a-InGaZnO4 cooled at a rate of 270 × 10¹² K/s, O atom (bonded to 2 In and 2 Zn; 3.61 Å from the defect) at interstitial H (charge -1; as a hydroxyl; nearest metals Ga at 2.5 Å, In at 2.7 Å, Zn at 3.0 Å, In at 3.4 Å and In at 3.5 Å)
functional: LAK on r²SCAN geometries
remark: such values missed their lab check; a learned potential made the glass; it may ionize in a larger cell; metals trap two of the electrons, and in HSE06 such forms are almost never as stable as charge +1
C_Q (e²qQ/h) of ¹⁷O: -1.05 MHz